Calculated properties

- Ga3PNSb [Cm, monoclinic]: MACE-MPA-0 (machine-learned potential) lowest Γ-point phonon frequency excluding acoustic modes (imaginary reported as negative) 68.28 cm^-1